Formula	Theory	Remark	Result	experiment
vertical GaSe/Mo₀.₂₅W₀.₇₅Se₂ heterostructure of monolayers	r2SCAN+rVV10 with HSE06 band edges	-	conduction band lineup (GaSe measured from Mo₀.₂₅W₀.₇₅Se₂) 0.238 eV	-
P-3m1 SrMg2As2(0001) on F-43m ZnS(110)	r2SCAN+rVV10 with HSE06 band edges	-	valence band lineup (SrMg₂As₂ measured from ZnS) 1.26 eV; conduction band lineup (SrMg₂As₂ measured from ZnS) -0.28 eV	-
Cu(111) on BN(110) (zinc blende structure)	r2SCAN+rVV10	this method failed its lab check	work of separation (WoS) 1.08 J m-2; adhesion work (no more than twice the surface energy of the metal) 1.08 J m-2; Young's contact angle 115 degrees	Cu on BN (cubic): work of adhesion 0.127 J/m² (polycrystal, liquid metal, high pressure high temperature contact, from solidified droplets, wetting angle)
Pm-3m YAg(100) on P42/nmc ZrO2(001)	r2SCAN+rVV10	this method failed a lab check: work of separation	work of interfacial separation 2.92 J m-2	-